Computed values

Crystal & Case & Method & Remark & Energy of the heaped or upright form less the flat-lying form [eV] \\
\hline
Al_3 cluster on a 1T-SnS₂ monolayer & no chemical reaction with the support & r²SCAN+rVV10 & this method missed its lab check; rests on an intact structure that is metastable against reacting with the surface; the flat form isn't level & -0.48 \\